First-principles data

[r²SCAN] Ti5Rh4Ir in P4/mmm: 3d orbital population per Ti atom (occupied states) = 2.8, band center ε_3d − EF of occupied Ti states = -2.64 eV, 4d orbital population per Rh atom (occupied states) = 8.3, band center ε_4d − EF of occupied Rh states = -3.41 eV, 5d orbital population per Ir atom (occupied states) = 7.9, band center ε_5d − EF of occupied Ir states = -3.85 eV